Task: estimate the DFT (LDA) result for Sn2S2SeTe in P3m1.
Answer: mean density of states in a window of roughly ±0.2 eV centred on E_F 0.278 states/eV per atom

Task: estimate the DFT (LDA) result for CuAl2-type Ta2Ni in I4/mcm (+2% isotropic strain within the (100) plane).
Answer: mean density of states in a window of roughly ±0.2 eV centred on E_F 1.021 states/eV per atom

Q: What does r²SCAN+SOC give for TiGa2Al3 in P-4m2?
A: The mean density of states in a window of roughly ±0.2 eV centred on E_F is 0.364 states/eV per atom.

Task: estimate the DFT-HSE06 result for ordered Zr2In0.5Al0.5 in P-6m2.
Answer: mean density of states in a window of roughly ±0.2 eV centred on E_F 0.803 states/eV per atom, G_H 54.85 GPa, Young's modulus (Voigt–Reuss–Hill average) 140.5 GPa, C11 182.8 GPa, C12 99.57 GPa and C13 50.61 GPa

Task: estimate the DFT (LDA) result for L12-ordered Au3Cu (ε_biax = +2% in the (110) plane, all other strains zero) (remark: doubtful: the k-mesh, or the interpolation on it, may be too coarse).
Answer: mean density of states in a window of roughly ±0.2 eV centred on E_F 0.317 states/eV per atom and mean Fermi speed 8.303 10⁵ m/s

Task: estimate the DFT-PBEsol result for AlCu in P6/mmm ([1-100] axis strained uniaxially by -1.2%).
Answer: mean density of states in a window of roughly ±0.2 eV centred on E_F 0.305 states/eV per atom, total energy per atom referenced to zero strain 0.773 meV/atom and σ (uniaxial, tension positive) -1.437 GPa

Q: What does DFT-r2SCAN give for Sn2CGe in R3m?
A: The mean density of states in a window of roughly ±0.2 eV centred on E_F is 0.087 states/eV per atom.

Task: estimate the DFT-PBEsol result for Zr3RhIn3Ge2 in P-62m.
Answer: mean density of states in a window of roughly ±0.2 eV centred on E_F 0.851 states/eV per atom

Q: What does DFT-r2SCAN give for LuIr3B2 in P6/mmm?
A: The mean density of states in a window of roughly ±0.2 eV centred on E_F is 0.293 states/eV per atom, the Drude plasma energy ħω_p averaged over directions is 4.390 eV, the intraband plasma frequency ω_p (E ∥ ab) is 3.361 eV, the Drude plasma energy ħω_p along the c axis is 5.936 eV, the direction-averaged ρλ is 15.59 10⁻¹⁶ Ω m² and the (ρλ)_ab is 24.33 10⁻¹⁶ Ω m².

Task: estimate the DFT (LDA) result for P4Te3 in R-3m (under an applied pressure of 1.5 GPa).
Answer: mean density of states in a window of roughly ±0.2 eV centred on E_F 0.185 states/eV per atom

Q: What does TPSS give for MnCoTe in F-43m (+1.5% uniaxial strain along [111])?
A: The mean density of states in a window of roughly ±0.2 eV centred on E_F is 0.442 states/eV per atom, the mean Fermi speed is 4.418 10⁵ m/s, the spin polarization P close to the Fermi level is 99.78 % and the largest local magnetic moment (spin contribution) is 3.598 μ_B.

Q: What does DFT-PBEsol give for HgWN2 in P63/mmc?
A: The mean density of states in a window of roughly ±0.2 eV centred on E_F is 0.313 states/eV per atom.

Q: What does SCAN+rVV10 give for NbCoGa2 in P4/mmm ([100] axis strained uniaxially by -2%)?
A: The mean density of states in a window of roughly ±0.2 eV centred on E_F is 0.387 states/eV per atom, the mean Fermi speed is 4.985 10⁵ m/s, the spin polarization P close to the Fermi level is -3.13 % and the largest local magnetic moment (spin contribution) is 0.843 μ_B.

Task: estimate the r²SCAN+D3(BJ) result for Ba6PtAg in Amm2.
Answer: mean density of states in a window of roughly ±0.2 eV centred on E_F 1.027 states/eV per atom

Q: What does WC give for Mg3GaN in Pm-3m?
A: The mean density of states in a window of roughly ±0.2 eV centred on E_F is 0.315 states/eV per atom.

Q: What does r²SCAN+SOC give for Ti2VMo2 in R-3m?
A: The mean density of states in a window of roughly ±0.2 eV centred on E_F is 1.229 states/eV per atom.